1. Ge₇Si (P3m1), Bi_Si, on 1 of 4 sublattice sites: PET-OMAD-S (machine-learned potential) ΔE_sub 1.02 eV
2. ZrAl₃ (C2/m), Zn_Al (site 3 of 3), on 1 of 24 sublattice sites: DFT-r2SCAN average DOS within approximately ±0.4 eV of the Fermi level 0.242 states/eV per atom
3. Ni(311) surface, 9.5 Å thick film: DFT-PBE average DOS within approximately ±0.2 eV of the Fermi level 1.713 states/eV per atom, degree of spin polarisation around EF -81.08 %, largest atomic spin magnetic moment 0.747 μB
4. SnSi₂GeO₈ (Pmmm): DFT-PBEsol E_form -2.14 eV/atom
5. PdNiSi₂ (P2₁/m), neutral V_Si (8-fold site), simulation box of 32 atoms: DFT-PBE average DOS within approximately ±0.4 eV of the Fermi level 0.306 states/eV per atom
6. K₂Ge₂CS(112̄0) surface (P3m1), 7.0 Å thick film: PBEsol+D3(BJ) electron affinity χ 1.27 eV
7. HgZn₂S₂Se (Imm2): PBE+D4 me* 0.09 mₑ
8. LaAu₂Sn(110) surface (Fm3̄m), 5.1 Å thick film: DFT-PBE average nearest-neighbor distance 3.021 Å, film thickness (nucleus to nucleus) 2.804 Å, minimum interatomic distance 2.989 Å